First-principles data

Calculations on a surface Si atom (bonded to 3 Si, and to In of the adsorbate; 0.1 Å below the adsorbate-free surface's top heavy atom) beside intact adsorbed InMe3 on bare Si(100), with buckled dimers (p(2×2)) (coverage 0.85 per nm²) with HSE06 ΔSCF on r2SCAN+rVV10 geometries (remark: its lab check passed, but had no case like this; at best metastable, as a reacted form is lower) yield a core-level Si 2p3/2 binding energy (from the vacuum level of the adsorbate-free surface, calibrated to one measured line) of 103.73 eV and a core-level Si 2p3/2 binding-energy shift (relative to the substrate's own line) of -0.57 eV.
Calculations on a surface Si atom (bonded to 4 O, and to N of the adsorbate; 3.0 Å below the adsorbate-free surface's top heavy atom) beside intact adsorbed imidazole on amorphous SiO2 with 4.1 F per nm² (coverage 0.69 per nm²) with r2SCAN ΔSCF on r2SCAN+rVV10 geometries (remark: its lab check passed, but had no case like this; one small patch, and a learned potential made the glass; the surface is metastable, as it has a lower form) yield a core-level Si 2p3/2 binding energy (from the vacuum level of the adsorbate-free surface, calibrated to one measured line) of 109.22 eV, a core-level Si 2p3/2 binding-energy shift (relative to the substrate's own line) of -0.29 eV, an initial-state part of the Si 2p3/2 shift (relative to the substrate's own line) of -0.03 eV and a final-state (screening) part of the Si 2p3/2 shift (relative to the substrate's own line) of -0.26 eV.